formula & space group & system & functional & remark & net unpaired spin inside the atomic Voronoi polyhedron [electrons] \\
\hline
diamond cubic Si & Fd-3m & Cu on Si's site, charge 0, spin 1/2, about Cs symmetry, nucleus: Si with 4 Si at 2.34 to 2.36 Å, 2.34 Å from the atom with the most spin, mean of 2 alike & PBEsol on HSE06 geometries & not the lowest state that a search found; not HSE06's ground state; a mean over unlike nuclei or directions; may be spin-contaminated; sensitive to the k-mesh & 0.032 \\